Calculated properties

wurtzite ZnO with Be on 50% of the cation sites, stress-free, one quasi-random Zn24Be24O48 cell by LDA (remark: not checked against measurements) => basal-plane static dielectric constant at fixed strain 8.57, ε∥(0) for E ∥ c at fixed strain 9.15
reaction Ru(dmbd)(CO)3* → Ru(dmbd)(CO)2* + CO* on Ru(0001) precovered with 0.6 dmbd per nm², 1.59 nm² cell, dmbd: 2,3-dimethylbutadiene by RPBE//rev-vdW-DF2 (remark: a ligand is bound by another atom than usual) => forward activation barrier from the adsorbed reactant 0.01 eV
aqueous cleavage of the Zr-O bond of Zr(OH)3-OSi(OH)3 (a cluster model of a silicate of Zr) by water, 3 further explicit waters, in pure water, hydrolysis by ωB97M-V/SMD//B3LYP-D4 (remark: this method missed its lab check; includes the metal's uptake of water; the metal may hold too few waters; forms with a further bridge, which can be much lower, were left out) => electronic energy change on forming the reactant complex from the isolated reactants -110.4 kJ mol⁻¹, electronic activation energy ΔE‡ for breaking the Zr–O bond, referenced to infinitely separated reactants -57.7 kJ mol⁻¹, electronic energy ΔE of the product complex referenced to the free reactants -84.2 kJ mol⁻¹
GaN:Zn (P6₃mc) with [Zn] = 6.1×10²⁰ cm⁻³ (1.39% of Ga sites), periodic array of neutral dopants, at the undoped r2SCAN lattice, no spin-orbit coupling by TASK on r2SCAN geometries (remark: not checked against measurements; the mass is rough, as the band is strongly mixed) => band velocity renormalization v/v_undoped at the Fermi surface (corrected for Brillouin-zone folding) 0.86
ferroelectric o-phase (Pca21) Hf0.5Zr0.5O2 (111) layer between two grounded Ru (0001) contacts, 6 cation planes thick, ordered alloy, hcp Ru strained to fit the film, abrupt single-domain model, polarization counted from cubic fluorite, with 1/2 O removed and 1/2 N added for each outermost cation at its top interface, at the bottom electrode by PBEsol on r2SCAN+rVV10 geometries (remark: the same calculation in r2SCAN+rVV10 missed its lab check; includes any change in the interface's bonding) => ferroelectric modulation of the electron barrier height (polarisation away from minus towards the electrode) -0.24 eV
Ag/Ta(110) (single adatom) by RPBE (remark: the same calculation in r2SCAN+rVV10 missed its lab check on metal adatoms) => ΔE_ads from the free atom (negative = exothermic) -2.607 eV
HfZrO4 (space group Pc, monoclinic), hafnium–oxygen divacancy, polar orthorhombic phase, Hf and Zr in alternate (001) planes, charge -1, spin 1/2, on the O site with 2 Hf and 1 Zr at a mean 2.11 Å, about C1 symmetry, nucleus: Zr with 7 O at 2.04 to 2.29 Å, 2.1 Å from the atom with the most spin by DD-PBE0 on HSE06 geometries (remark: this charge is never the stable one) => quadrupolar coupling constant of ⁹¹Zr -25.7 MHz, N↑ − N↓ in the atom's Voronoi cell -0.015 electrons
diamond cubic Si (space group Fd-3m, cubic), substitutional Sc, net spin 0 μB at charge +1 and 1 μB at charge 0, in a metastable form at charge +1 by r2SCAN (remark: one charge would lose its carrier to a band) => mass-weighted structural difference ΔQ = (Σ mi ΔR_i²)^½ between charge states +1 and 0 5.26 amu^½ Å, largest single-atom relaxation between charge states +1 and 0 0.58 Å
fluorinated (010)-oriented beta-phase Ga2O3, fluorine areal density 11.6×10¹⁴ cm⁻², reaction Ga(CO)2* + 3 F* → Ga vacancy + GaF3(CO)2(g) at a top Ga atom (originally bonded to 3 F and 2 O), 1.37 nm² cell by ωB97M-V//r2SCAN+rVV10 (remark: not checked against measurements; a state may be metastable; the surface is metastable, as it has a lower form) => desorption energy of the etching product 4.36 eV
atomic Cl adsorbed on β-Si3N4(0001) with 6.0 F and 6.0 NH per nm², coverage 0.67 per nm² by r2SCAN+rVV10 (remark: the gap nearly closes, so it's sensitive to the cell and method) => non-local van der Waals contribution to the adsorption energy -0.15 eV, ΔZPE of adsorption 0.02 eV, highest harmonic vibrational frequency of the adsorbate 117 cm⁻¹
gas-phase dissociation Ti(iPr)(OMe)3 → Ti(iPr)(OMe)2 + OCH3 by ωB97M-V//ωB97X-D3(BJ) (remark: not checked against measurements) => energy required to break the bond at T = 0 K 4.30 eV
a-InGaZnO (In:Ga:Zn = 1:3:2), Ga atom (bonded to 4 O; 3.06 Å from the defect) at an O vacancy holding two H (charge +2; as one H on metal and a hydroxyl; the missing O was bonded to 2 In and 1 Ga; nearest metals Ga at 1.9 Å, In at 2.1 Å, In at 2.2 Å, Ga at 3.2 Å and Ga at 3.2 Å) by LAK on r2SCAN geometries (remark: such values missed their lab check; a learned potential made the glass) => nuclear quadrupole coupling constant C_Q of ⁷¹Ga 23.3 MHz